First-principles data

Compound & Symmetry & System & Method & Remark & Result & experiment \\
\hline
GaAlB2N4 & P3m1 & (11-20) surface, 5.8 Å film & PBE0@PBE & - & conduction band minimum below the vacuum level 2.34 eV & - \\
Ta-Ga compound Ta3Ga2 & P4/mbm & (1 0 0) slab, film thickness 6.9 Å & GGA-PBE & - & work function φ 4.31 eV & - \\
In3Al2AsSb4 & Cm & - & r2SCAN0 & - & calculated max. energy gap near EF 1.770 eV; calculated ε(lowest unoccupied) − ε(highest occupied) 1.770 eV & - \\
NbWS3Se & P3m1 & - & DFT-LDA & - & DOS within ~0.4 eV of EF 0.380 states/eV per atom & - \\
MgScAlO4 (magnesium scandium aluminum oxide) & R3m & neutral Sc self-interstitial, +0.5% biaxial strain in the (0001) plane of the ordered structure, 28-atom supercell, referenced to the pure elements & GGA-PBE & - & formation enthalpy 5.28 eV & - \\
Li2H4O2BrCl & P2_1/m & - & r²SCAN & doubtful: it includes the strain energy of another functional's geometry & enthalpy of mixing ΔH_mix from the Cmcm end members LiH2OCl and LiH2OBr 3.389 meV/atom & - \\
chalcopyrite Ga2PAs & I-42d & (110) surface, 5.9 Å film & HSE06@PBE & - & calculated bandgap 0.86 eV & bulk GaP0.5As0.5 (alloy, F-43m): band gap 2.05 eV \\
(0 1 0)-oriented orthorhombic MgSiN2 surface & Pna2_1 & film thickness 16.2 Å & GGA-PBE & - & surface energy γ 1.93 J/m2 & - \\
Ba-Hf-Al compound BaHfAl4 & F-43m & Ta substitutional on Hf, substitution level 1/4 & PET-OMat-S (machine-learned potential) & - & energy of substitution 1.43 eV & - \\
TaNbW2Se8 (tantalum niobium tungsten selenide) & Pmm2 & - & GGA-PBE & - & DOS within ~0.4 eV of EF 0.353 states/eV per atom & - \\
monoclinic ZrO2 & - & F substitutional on O (3-fold site), substitution level 1/16 & r2SCAN+rVV10 & doubtful: it includes the strain energy of another functional's geometry & energy of substitution 1.18 eV & - \\
(1 0 0)-oriented ordered PtGe0.5Si0.5 surface & Pmma & film thickness 7.3 Å & PET-OMat-S (machine-learned potential) & - & surface energy γ 0.52 J/m2 & - \\
CsFeSe2 (cesium iron selenide) & Immm & neutral Se vacancy (2-fold site), calculated in a cell of 32 atoms & GGA-PBE & - & DOS within ~0.4 eV of EF 0.585 states/eV per atom; largest atomic spin magnetic moment 3.041 Bohr magnetons & - \\
BiSb3Se3Te3 & Cm & sheet, 2 layers & r2SCAN+D4 & - & conduction band minimum below the vacuum level 4.73 eV & - \\
Ge7Si3 & Imm2 & - & GFN1-xTB (tight binding) & - & bulk modulus 74 GPa & - \\
IrNiSi2 (iridium nickel silicide) & Pmc2_1 & (1 1 0) slab, film thickness 8.7 Å & GGA-PBE & - & average nearest-neighbour interatomic distance 2.319 Å; film thickness t from the outermost nuclear positions 7.143 Å; minimum interatomic distance 2.282 Å & - \\
(1 0 0)-oriented β-GaAlO3 surface & - & film thickness 17.7 Å & HSE06@PBE & - & valence band maximum below the vacuum level 8.20 eV & - \\
(1 0 0)-oriented Ga2AlNP2 surface & Imm2 & film thickness 5.5 Å & PBE0@PBE & - & calculated bandgap 1.79 eV & - \\
Ni-Ag compound NiAg & P-6m2 & (11-20) slab, film thickness 6.8 Å & GGA-PBE & doubtful & magnetic moment 0.27 μ_B/atom & - \\
CaMgCo4O8 & Amm2 & - & PET-OMat-S (machine-learned potential) & - & bulk modulus 168 GPa & - \\
In3AlGaN2As3 & Cm & - & DFT-LDA & - & volume per atom 19.5 A^3/atom & - \\
NaCu2 & Fd-3m & neutral Cu vacancy, 48-atom cell & r²SCAN & - & maximum host-atom displacement 0.120 Å & - \\
Fe-Pd compound FePd & R-3m & (11-20) slab, film thickness 6.7 Å & PET-OMat-S (machine-learned potential) & - & surface energy γ 1.74 J/m2 & - \\
SnPb3Ge4 (tin lead germanide) & I-42m & - & PET-OMAD-S (machine-learned potential) & - & formation energy 0.21 eV atom⁻¹ & - \\